Q: What does HSE06 ΔSCF on r2SCAN+rVV10 geometries give for a Cl atom (bonded to Ga; accepting 2 H bonds from O) of intact adsorbed GaMe2Cl on α-cristobalite SiO2(101) with 4.9 single silanols per nm² (coverage 0.61 per nm²) (remark: not checked against measurements)?
A: The core-level Cl 2p3/2 binding-energy shift (relative to Cl bonded to Ga in gaseous GaMe2Cl) is -0.56 eV.

Task: estimate the r2SCAN molecular dynamics result for the recoil ejection of O from the surface of aminated monoclinic HfO2(001), with 3.8 bridging NH2 and 3.8 bridging OH per nm² (kick along the outward normal to the O atom, which has 2 O-Hf bonds to the surface and lies 1.25 Å below the highest atom, 1.06 nm² cell at 0 K, one trajectory after a recoil of 11.03 eV).
Answer: pull-back force on O at 55.24 fs 0.58 eV/Å and pull-back force on O at 67.24 fs 0.37 eV/Å

Q: What does r2SCAN on HSE06 geometries give for the (C_{O}–Ca_{Al}) defect complex in α-alumina [#167] (charge 0, spin 1/2, about C1 symmetry, nucleus: Ca with 5 O at 2.10 to 2.48 Å and 1 C at 2.31 Å, part of the defect, 2.31 Å from the atom with the most spin) (remark: this charge is never the stable one; the isotropic part lacks core polarization)?
A: The A_iso(⁴³Ca) is 4.16 MHz and the anisotropic ⁴³Ca hyperfine constant b (A∥ = a + 2b) is -0.94 MHz.

Q: What does r2SCAN+rVV10//rev-vdW-DF2 give for the reaction N2H4* → 2 NH2* on Ru(10-15) precovered with 1.2 dmbd per nm² (1.69 nm² cell, dmbd: 2,3-dimethylbutadiene) (remark: not checked against measurements)?
A: The ΔE_rxn (species adsorbed separately) is -2.69 eV.

Q: What does RPBE give for Re diffusion along the Σ11 [1-10] symmetric tilt boundary with a (113) boundary plane in fcc Ir (remark: the same calculation in r2SCAN missed its lab check; not relaxed in its magnetic state)?
A: The energy change on segregation from the lowest-energy site in bulk Ir (negative if energetically favourable) is -0.05 eV.